At the r2SCAN level, AlN (wurtzite), Zn content 12.5% and W content 4.17% of cation sites (zero stress, one Al40Zn6W2N48 SQS supercell, coherent switching path through the planar layered-hexagonal structure) (remark: not checked against measurements) shows a switching barrier of 199.8 meV per formula unit, an energy of the reversed state relative to the start, with the dopants left in place of 3.7 meV per formula unit and a spontaneous polarization (half the charge switched along c) of 131.0 μC/cm². At the r2SCAN+rVV10 level, polar orthorhombic (Pca21) HfO2 with Nd on 6.25% of the cation sites and compensating vacancies on 1.56% of the O sites ((001) film at -2% biaxial strain, one quasi-random Hf30Nd2O63 cell, uniform polarization reversal with oxygen crossing the cation planes, through Pbcm) (remark: not checked against measurements) shows a switching barrier of 143.6 meV per formula unit, an energy of the reversed state relative to the start, with the dopants left in place of 4.5 meV per formula unit and a spontaneous polarization (half the charge switched along c) of 65.6 μC/cm². At the PBEsol level, wurtzite AlN with Ca on 2.08% of the cation sites and O on 2.08% of the anion sites (stress-free, single Al47CaN47O special quasirandom structure, lowest-barrier path found without constraints for polarization reversal in 48 formula units) (remark: not checked against measurements) shows a switching barrier of 84.0 meV per formula unit. According to HSE06 on r2SCAN+rVV10 geometries, wurtzite ZnO with 2.08% of the anions replaced by S (lowest unconstrained ferroelectric switching pathway identified for 48 f.u., Zn48O47S supercell, zero external stress) (remark: not checked against measurements) has a switching barrier of 50.9 meV per formula unit. At the r2SCAN+rVV10 level, ZrO2:Ga (Pca2₁, 6.25% cation-site substitution, 1.56% of O sites vacant for charge balance) ((001) film, -2% biaxial strain, Zr30Ga2O63 SQS cell, homogeneous polarization switching via Pbcm with O crossing the cation planes) (remark: not checked against measurements) shows a switching barrier of 107.4 meV per formula unit, an energy of the reversed state relative to the start, with the dopants left in place of 12.3 meV per formula unit and a spontaneous polarization (half the charge switched along c) of 70.0 μC/cm². At the r2SCAN+rVV10 level, wurtzite GaN with 16.7% In on the cation sublattice ((0001) film biaxially strained by -2%, one Ga40In8N48 SQS, P reversal in 48 f.u., lowest path found, path unconstrained) (remark: not checked against measurements) shows a switching barrier of 128.9 meV per formula unit. At the r2SCAN level, polar orthorhombic (Pca21) HfO2 with Pr on 6.25% of the cation sites and compensating vacancies on 1.56% of the O sites (stress-free, one quasi-random Hf30Pr2O63 cell, uniform polarization reversal through the tetragonal structure) (remark: not checked against measurements; the tetragonal structure is distorted) shows a switching barrier of 59.6 meV per formula unit, an energy of the reversed state relative to the start, with the dopants left in place of 38.2 meV per formula unit and a spontaneous polarization (half the charge switched along c) of 46.5 μC/cm². According to r2SCAN+rVV10, HfO2:Y (Pca2₁, 12.5% cation-site substitution, 3.12% of O sites vacant for charge balance) ((001) film, 0% biaxial strain, Hf28Y4O62 SQS cell, homogeneous polarization switching via Pbcm with O crossing the cation planes) (remark: not checked against measurements) has a switching barrier of 183.1 meV per formula unit, an energy of the reversed state relative to the start, with the dopants left in place of 22.6 meV per formula unit and a spontaneous polarization (half the charge switched along c) of 70.0 μC/cm². According to HSE06 on r2SCAN+rVV10 geometries, polar orthorhombic (Pca21) Hf0.5Zr0.5O2 with Ba on 3.12% of the cation sites and compensating vacancies on 1.56% of the O sites ((001) film at 0% biaxial strain, one quasi-random Zr16Hf15BaO63 cell, lowest unconstrained path found for polarization reversal in 32 formula units) (remark: not checked against measurements; the path passes a structure below both polar states) has a switching barrier of 25.7 meV per formula unit. According to r2SCAN+rVV10, HfO2:La (Pca2₁, 6.25% cation-site substitution, 1.56% of O sites vacant for charge balance) ((001) film, +3% biaxial strain, Hf30La2O63 SQS cell, homogeneous polarization switching via Pbcm with O crossing the cation planes) (remark: not checked against measurements) has a switching barrier of 168.4 meV per formula unit, an energy of the reversed state relative to the start, with the dopants left in place of 8.9 meV per formula unit and a spontaneous polarization (half the charge switched along c) of 73.6 μC/cm². At the HSE06 on r2SCAN+rVV10 geometries level, wurtzite GaN with Mg on 16.7% of the cation sites and Ti on 16.7% of the cation sites ((0001) film at -2% biaxial strain, one quasi-random Ga32Mg8Ti8N48 cell, lowest unconstrained path found for polarization reversal in 48 formula units) (remark: not checked against measurements) shows a switching barrier of 94.4 meV per formula unit. According to r2SCAN+rVV10, wurtzite BeO with Zn on 25% of the cation sites (stress-free, one quasi-random Be36Zn12O48 cell, lowest unconstrained path found for polarization reversal in 48 formula units) (remark: not checked against measurements) has a switching barrier of 57.1 meV per formula unit. At the r2SCAN+rVV10 level, wurtzite AlN with Mg on 12.5% of the cation sites and compensating vacancies on 4.17% of the N sites (zero stress, one Al42Mg6N46 SQS supercell, coherent switching path through the planar layered-hexagonal structure) (remark: not checked against measurements) shows a switching barrier of 146.8 meV per formula unit and an energy of the reversed state relative to the start, with the dopants left in place of 11.7 meV per formula unit. At the r2SCAN+rVV10 level, polar orthorhombic (Pca21) Hf0.5Zr0.5O2 with Sr on 6.25% of the cation sites and compensating vacancies on 3.12% of the O sites ((111) film at +2% biaxial strain, one quasi-random Hf15Zr15Sr2O62 cell, lowest unconstrained path found for polarization reversal in 32 formula units) (remark: not checked against measurements) shows a switching barrier of 27.1 meV per formula unit. At the r2SCAN level, polar orthorhombic (Pca21) ZrO2 with uncompensated vacancies on 1.56% of the O sites ((111) film at -2% biaxial strain, Zr32O63 cell, lowest unconstrained path found for polarization reversal in 32 formula units) (remark: not checked against measurements; a path that begins at a vacancy wasn't tried) shows a switching barrier of 26.3 meV per formula unit. At the LDA level, wurtzite Zn0.67Mg0.33O with 2.08% of the anions replaced by S (zero stress, one Zn32Mg16O47S SQS supercell, coherent switching path through the planar layered-hexagonal structure) (remark: not checked against measurements) shows a switching barrier of 67.9 meV per formula unit, an energy of the reversed state relative to the start, with the dopants left in place of 8.5 meV per formula unit and a spontaneous polarization (half the charge switched along c) of 83.5 μC/cm². According to r2SCAN+rVV10, wurtzite GaN with Be on 4.17% of the cation sites and Hf on 4.17% of the cation sites (stress-free, one quasi-random Ga44Be2Hf2N48 cell, uniform polarization reversal through the layered hexagonal structure) (remark: not checked against measurements) has a switching barrier of 431.5 meV per formula unit, an energy of the reversed state relative to the start, with the dopants left in place of -1.2 meV per formula unit and a spontaneous polarization (half the charge switched along c) of 133.1 μC/cm². According to r2SCAN, Sr,W-codoped polar orthorhombic HfO2 (Pca2₁) with 3.12% Sr and 3.12% W on the cation sites (zero stress, one Hf30SrWO64 SQS supercell, coherent switching, oxygen moving across the cation planes, Pbcm pathway) (remark: not checked against measurements) has a switching barrier of 171.1 meV per formula unit, an energy of the reversed state relative to the start, with the dopants left in place of 1.5 meV per formula unit and a spontaneous polarization (half the charge switched along c) of 70.0 μC/cm². At the r2SCAN+rVV10 level, AlN (wurtzite), Zn content 16.7% and Ge content 16.7% of cation sites (stress-free, single Al32Zn8Ge8N48 special quasirandom structure, lowest-barrier path found without constraints for polarization reversal in 48 formula units) (remark: not checked against measurements) shows a switching barrier of 86.9 meV per formula unit. According to r2SCAN, HfO2 (Pca2₁) doped with Ce at 6.25% of the cation sublattice ((001) film, +1% biaxial strain, Hf30Ce2O64 SQS cell, homogeneous polarization switching via Pbcm with O crossing the cation planes) (remark: not checked against measurements) has a switching barrier of 184.3 meV per formula unit, an energy of the reversed state relative to the start, with the dopants left in place of -0.1 meV per formula unit and a spontaneous polarization (half the charge switched along c) of 72.1 μC/cm². At the r2SCAN level, wurtzite BeO with 4.17% Zn on the cation sublattice (zero stress, one Be46Zn2O48 SQS supercell, coherent switching path through the planar layered-hexagonal structure) (remark: not checked against measurements) shows a switching barrier of 264.7 meV per formula unit and an energy of the reversed state relative to the start, with the dopants left in place of 0.0 meV per formula unit. According to HSE06 on r2SCAN+rVV10 geometries, Hf0.5Zr0.5O2 in space group Pca2₁ (No. 29) ((011) film, -3% biaxial strain, Hf16Zr16O64 SQS cell, homogeneous polarization switching via Pbcm with O crossing the cation planes) (remark: not checked against measurements) has a switching barrier of 154.9 meV per formula unit. At the PBEsol level, AlN (wurtzite), Li content 4.17% and Hf content 8.33% of cation sites (zero stress, one Al42Hf4Li2N48 SQS supercell, coherent switching path through the planar layered-hexagonal structure) (remark: not checked against measurements) shows a switching barrier of 129.1 meV per formula unit, an energy of the reversed state relative to the start, with the dopants left in place of 0.1 meV per formula unit and a spontaneous polarization (half the charge switched along c) of 126.9 μC/cm². According to r2SCAN+rVV10, GaN (wurtzite), Ca content 16.7% and Hf content 16.7% of cation sites (uniform switching path through layered-hexagonal, (0001) film, ε_biax = +2%, one quasirandom Ga32Ca8Hf8N48 cell) (remark: not checked against measurements) has a switching barrier of 249.9 meV per formula unit, an energy of the reversed state relative to the start, with the dopants left in place of -2.4 meV per formula unit and a spontaneous polarization (half the charge switched along c) of 104.1 μC/cm².